First-principles data

We ran r2SCAN+rVV10 on a surface Mo atom (bonded to 10 Mo, and to Hf of the adsorbate; level with the adsorbate-free surface's top heavy atom) beside the adsorbed product of the step HfCl4 → HfCl3* + Cl* on clean Mo(110) (at a coverage of 0.89/nm²) (remark: the product may have lower forms) and found that its Mo-Mo bond length (min) is 2.64 angstrom, its max. Mo-Mo bond distance is 3.21 angstrom and its interatomic distance of the Mo-Hf bond (substrate to adsorbate) is 2.75 angstrom.